Simulation summary

| Compound | Case | Method | Remark | ¹⁷O QCC (C_Q) [MHz] |
|---|---|---|---|---|
| reduced-density amorphous InGaZnO₄ (ρ = 5.53 g cm⁻³) | O atom (bonded to 1 Ga and 2 Zn; 3.20 Å from the defect) at an O vacancy holding two H (charge +2; as one H on metal and a hydroxyl; the missing O was bonded to 1 Ga and 2 Zn; nearest metals Ga at 2.1 Å, Zn at 2.2 Å, Zn at 2.5 Å, Zn at 3.3 Å and Ga at 3.9 Å) | LAK on r2SCAN geometries | such values missed their lab check; a learned potential made the glass | 4.90 |